{"formula": "GeSnO3", "sg": "R-3, rhombohedral", "xc": "PBEsol", "volume [Å³ per atom]": 15.6}